| compound | symmetry | method | remark | mixing enthalpy with respect to P4mm ScZrGe₂As₂ and P4mm ScZrSi₂As₂ [meV/atom] |
|---|---|---|---|---|
| ordered ScZrSi₀.₅Ge₁.₅As₂ | Fmm2 | DFT (LDA) | doubtful: it includes the strain energy of another functional's geometry | 2.889 |